Compound  Symmetry  Case  Functional  Result
ferroelectric orthorhombic HfO2  -  aluminum-aluminum pair (Al_Hf–Al_Hf)  hybrid DFT (HSE06)  E_bind for EF at midgap (energy cost of separating the pair) 0.13 eV; E_bind for EF at the CBM (energy cost of separating the pair) 0.13 eV
GaTeI  Pmn2_1  -  r2SCAN+rVV10  electron affinity (EA) of a single layer 4.02 eV; layer thickness between outermost atomic planes 6.15 Å; bulk interlayer spacing 8.44 Å; shortest interatomic distance between layers 4.09 Å